- W [Im-3m], in shear on (123) along [-1-11], other stresses relaxed: PBEsol τ_true at shear strain γ = 1.4% 2.26 GPa, τ_true at shear strain γ = 3.5% 5.59 GPa, τ_true at shear strain γ = 7% 10.6 GPa, τ_true at shear strain γ = 10.5% 14.6 GPa, τ_true at shear strain γ = 14% 17.3 GPa, τ_true at shear strain γ = 17.5% 18.3 GPa
- Pt [Fm-3m], in shear on (001) along [110], other stresses relaxed: RPBE (remark: sensitive to the electronic smearing) τ_true at shear strain γ = 1.4% 0.72 GPa, τ_true at shear strain γ = 3.5% 1.75 GPa
- Ge [Fd-3m], in shear on (111) along [-1-12], other stresses relaxed: PBEsol (remark: past the first instability in r2SCAN) τ_true at shear strain γ = 24.5% 7.55 GPa, τ_true at shear strain γ = 28% 6.66 GPa
- NbN [Fm-3m], in shear on (110) along [1-10], other stresses relaxed: RPBE (remark: in r2SCAN the structure is unstable, or nearly so, even before it's strained) τ_true at shear strain γ = 1.4% 3.44 GPa, τ_true at shear strain γ = 3.5% 8.03 GPa, τ_true at shear strain γ = 7% 14.6 GPa, τ_true at shear strain γ = 10.5% 19.2 GPa, τ_true at shear strain γ = 14% 21.3 GPa, τ_true at shear strain γ = 17.5% 21.8 GPa
- GaAs [F-43m], ordered Zn-for-Ga substitution (1 per 8 Ga sites), neutral Ga7ZnAs8 cell of symmetry F-43m, in shear on (111) along [11-2], other stresses relaxed: RPBE τ_true at shear strain γ = 1.4% 0.34 GPa, τ_true at shear strain γ = 3.5% 0.83 GPa, τ_true at shear strain γ = 7% 1.63 GPa, τ_true at shear strain γ = 10.5% 2.39 GPa, τ_true at shear strain γ = 14% 3.06 GPa, τ_true at shear strain γ = 17.5% 3.63 GPa
- CoSi2 [Fm-3m], fluorite-type structure, in shear on (001) along [100], other stresses relaxed: r2SCAN (remark: past the first instability in r2SCAN) τ_true at shear strain γ = 10.5% 7.69 GPa, τ_true at shear strain γ = 14% 8.75 GPa, τ_true at shear strain γ = 15.8% 9.09 GPa, τ_true at shear strain γ = 17.5% 9.29 GPa, τ_true at shear strain γ = 21% 10.9 GPa, τ_true at shear strain γ = 24.5% 12.1 GPa
- GaN [P63mc], wurtzite structure, in shear on (10-10) along [0001], other stresses relaxed: r2SCAN (remark: past the first instability in r2SCAN) τ_true at shear strain γ = 35% 28.1 GPa, τ_true at shear strain γ = 36.8% 28.3 GPa
- Al [Fm-3m], in shear on (001) along [100], other stresses relaxed: PBEsol τ_true at shear strain γ = 1.4% 0.52 GPa, τ_true at shear strain γ = 3.5% 1.27 GPa, τ_true at shear strain γ = 7% 2.52 GPa, τ_true at shear strain γ = 10.5% 3.62 GPa, τ_true at shear strain γ = 14% 4.36 GPa, τ_true at shear strain γ = 15.8% 4.56 GPa